| Formula | Space group | Case | Method | Density of states N(E) averaged over approximately E_F ± 0.4 eV [states/eV per atom] |
|---|---|---|---|---|
| Ti2Ru3IrAl2 | P4/mmm | neutral Ti-on-Ru antisite (next to 8 Ti), 32-atom cell | MS1 | 0.441 |